Simulation summary

We ran DFT-HSE06 on the (10-10) surface of rhombohedral SrNiCu$_{2}$Ga$_{4}$ (space group R-3m, #166) (film thickness 3.6 Å) and found that its calculated electronic band gap is 0.00 eV. We ran DFT-HSE06 on As substituting for N (next to 2 Si and 2 Sn) in Sn3GeSi2N8 (space group R3m) (1 in 16) and found that its calculated largest eigenvalue gap in the neighborhood of the Fermi level is 0.543 eV and its calculated ε(lowest unoccupied) − ε(highest occupied) is 0.543 eV. When the (001) surface of CaAgGe2 (space group Pnma) (11.1 Å film) is calculated with DFT (LDA) (remark: doubtful: it includes the strain energy of another functional's geometry), the surface energy σ is 0.64 J m⁻². When a neutral antimony interstitial (Sb$_\text{i}$) in trigonal Ba$_{6}$RhSb$_{2}$ (space group P31m, #157) (27-atom cell, μ$_{i}$ = μ$_{i}$(pure element)) is calculated with rev-vdW-DF2 (remark: doubtful: it includes the strain energy of another functional's geometry), the energy of formation is -1.47 eV.